Within r2SCAN+rVV10, Fr2LiEuBr6 [Fm-3m] is found to have a net spin moment of 0.00 μ_B/atom.

Cu1 Sc5 [C2/m, No. 12] was studied in r²SCAN, where its net spin moment equals 0.22 μ_B/atom.